Simulation summary

crystal & space group & case & functional & remark & result & measured \\
\hline
disilicon dinitride oxide & Cmc2_1, No. 36 & sinoite structure, axes c < b < a, in shear on (100) along [001], other stresses relaxed & HSE06 on r²SCAN geometries & on a coarse k-mesh that may miss the band edges & E_g at the highest stress reached with r2SCAN 5.08 eV & - \\
molybdenum(IV) sulfide & P6_3/mmc, No. 194 & 2H polytype, in tension along [10-10], other stresses relaxed & r²SCAN+rVV10 & on a k-mesh that may miss the band edges & calculated energy gap E_g at tensile strain ε = 0% 1.02 eV; calculated energy gap E_g at tensile strain ε = 1% 1.00 eV; calculated energy gap E_g at tensile strain ε = 2.5% 0.91 eV; calculated energy gap E_g at tensile strain ε = 5% 0.73 eV; calculated energy gap E_g at tensile strain ε = 7.5% 0.57 eV; calculated energy gap E_g at tensile strain ε = 10% 0.46 eV & - \\
palladium monosilicide & Pnma, No. 62 & isolated [010] nanowire with a diameter of 0.47 nm, made, 4 atoms per repeat, as Pd2Si2 & DFT (r2SCAN) & - & calculated band gap 0.14 eV & undoped PdSi (B31, Pnma): band gap 0 eV (a metal, no gap) \\
indium monophosphide & F-43m, No. 216 & ordered alloy with Ga substituting for 1 of 8 In atoms, neutral In7GaP8 cell of symmetry F-43m, in tension along [111], other stresses relaxed & HSE06 on r²SCAN geometries & on a coarse k-mesh that may miss the band edges & bandgap between the highest occupied and lowest unoccupied states at the maximum of the r2SCAN stress–strain curve (zero if the guest species contributes free carriers) 0.34 eV & - \\
gallium(III) antimonide & F-43m, No. 216 & in shear on (110) along [001], other stresses relaxed & DFT (r2SCAN) & on a coarse k-mesh that may miss the band edges & E_g at the highest stress reached with r2SCAN 0.00 eV & - \\
germanium & Fd-3m, No. 227 & (111) cleavage with Sn replacing Ge atoms at the fracture plane, 1.79 Sn per nm² or 1 per 4 primitive cells of the plane, neutral cell, cut between atomic planes 2.46 Å apart & DFT (r2SCAN) & on a k-mesh that may miss the band edges & calculated energy gap E_g with the separation across the cleavage plane rigidly increased by 0.25 Å 0.09 eV; calculated energy gap E_g with the separation across the cleavage plane rigidly increased by 0.45 Å 0.00 eV; calculated energy gap E_g with the separation across the cleavage plane rigidly increased by 0.6 Å 0.00 eV; calculated energy gap E_g with the separation across the cleavage plane rigidly increased by 0.65 Å 0.00 eV; calculated energy gap E_g with the separation across the cleavage plane rigidly increased by 0.9 Å 0.00 eV; calculated energy gap E_g with the separation across the cleavage plane rigidly increased by 1.4 Å 0.00 eV & - \\